crystal; case; method; remark; result
the gas-phase reaction Zr(NMe2)(OMe)3 → ZrH(OMe)3 + MeN=CH2; -; ωB97M-V//PBE0-D3(BJ); "not checked against measurements; the saddle lies below the separated products"; "single-step enthalpy barrier at 298 K 167.9 kJ mol⁻¹; single-step barrier height in Gibbs free energy at 298 K and 1 bar 173 kJ mol⁻¹; single-step barrier height in Gibbs free energy at 500 K and 1 bar 175 kJ mol⁻¹; single-step barrier height in Gibbs free energy at 700 K and 1 bar 177 kJ mol⁻¹"
gaseous CrMe2; name: dimethylchromium; ωB97X-D3(BJ); -; zero point energy (ZPE) 1.861 eV
freestanding (100)-oriented nonpolar Pbcn HfO2 thin film with a thickness of 6 cation layers; indices for (a, b, c) = (4.9, 5.7, 5.2) Å, substitutional NH on O sites, 1 per 30 Å² on each side; r²SCAN+rVV10; "not checked against measurements; sensitive to the arrangement of H"; "unsigned vacuum potential jump ΔV_vac between opposite faces 0.00 eV; shift in bulk-based ionization potential from the bare-slab value (averaged over both surfaces) -1.21 eV"
CH3CH2CH3 adsorbed on Ru/Si-terminated CsCl-type RuSi(110); -; detailed balance with unit sticking on rev-vdW-DF2; this method missed its lab check on binding energies; "log10 of the desorption rate constant in s⁻¹ at 200 °C 11.6; log10 of the desorption rate constant in s⁻¹ at 300 °C 12.2; log10 of the desorption rate constant in s⁻¹ at 400 °C 12.6"